First-principles data

[isotropic Eliashberg theory in r2SCAN] ScAg5 (C2/m), spin-orbit: if heavy: superconducting temperature by isotropic Eliashberg theory in r2SCAN, with any correction for spin-orbit coupling = 0.0 K
[isotropic Eliashberg theory in r2SCAN] Sc3As2Se (Immm): superconducting temperature by isotropic Eliashberg theory in r2SCAN, with any correction for spin-orbit coupling = 0.0 K